Computed values

With PBEsol, we obtain for InAu2Bi [Pm] a distance from gold to the closest atom in its first coordination shell of 2.849 Å and a longest Au–X distance (X = first-shell neighbor) of 3.317 Å.

With PBEsol, we obtain for Ru3Pt [Pm-3m] a formation energy from the elements of 0.06 eV/atom.

With PBEsol, we obtain for rock-salt scandium phosphide a G_VRH of 66.73 GPa, a Hill-averaged Young's modulus of 165.0 GPa, an elastic stiffness c11 of 240.4 GPa, an elastic stiffness c12 of 36.18 GPa, an elastic stiffness c44 of 49.86 GPa and a highest phonon frequency at q = 0 for the cell used in the calculation of 331.5 cm⁻¹.

Calculations on Ca4 F4 Se1 Te1 [Cmmm, no. 65] with WC (remark: doubtful: it includes the strain energy of another functional's geometry) yield an energy relative to the composition-weighted average of Ca2TeF2 and Ca2SeF2 in their I4/mmm forms of 8.544 meV/atom.

With PBEsol, we obtain for magnesium zinc telluride (Mg5ZnTe6) [P31m, no. 157] a volumetric mass density of 4.059 g/cm3, a ⟨dNN⟩ of 2.722 Å, a unit-cell edge length a of 7.820 Å, a length of lattice vector c of 7.358 Å, a mean bond length at the Zn site for 4-fold coordination of 2.646 Å and a mean bond length at the Mg site for 4-fold coordination of 2.788 Å.

With mTASK, we obtain for As2 N1 Sr4 [I4/mmm, no. 139] (at the lattice parameters of Sr4Au2N) a DOS near EF (about ±0.2 eV) of 0.719 states/eV per atom.

Calculations on intermetallic Sr2Ag2Al [Immm, no. 71] with MS-B86bl yield a formation energy from the elements of -0.28 eV/atom.

With HSE06, we obtain for niobium platinum silicide (NbPtSi2) [P4/nmm, no. 129] (at the lattice parameters of NbNiSi2) a DOS near EF (about ±0.2 eV) of 0.365 states/eV per atom.

Calculations on K2 S1 Te2 Zn2 [C2/m, no. 12] with HSE06 yield a theoretical energy band gap of 2.44 eV.

With LDA, we obtain for gallium aluminum arsenide (Ga3AlAs4) [Pmm2, no. 25] (remark: doubtful: it includes the strain energy of another functional's geometry) a formation energy from the elements of -0.35 eV/atom.

Calculations on intermetallic Pt7Ag [Fm-3m, no. 225] (at the lattice parameters of Pt7Ni) with PET-OMat-S (machine-learned potential) (remark: without LO-TO splitting) yield a top zone-centre optical mode of 222 cm⁻¹.

Calculations on lithium bismuth titanium oxide (LiBiTi2O6) [P4mm, no. 99] with PBEsol yield a cell volume per atom of 12.4 Å³ per atom.

Calculations on KBa2AgBr6 [R3] with PBEsol yield a CBM effective mass of 0.39 m₀.

Calculations on strontium yttrium scandium telluride (SrYScTe4) [P2/m, no. 10] (+0.8% biaxial strain parallel to (001)) with QSGW yield a theoretical minimum direct band gap of 1.679 eV.

Calculations on intermetallic HfFeIrIn [F-43m, no. 216] with PET-OMat-S (machine-learned potential) yield a cell volume per atom of 16.3 Å³ per atom.

With PBEsol, we obtain for strontium palladium selenide (Sr2PdSe) [R-3m, no. 166] a theoretical minimum direct band gap of 0.614 eV.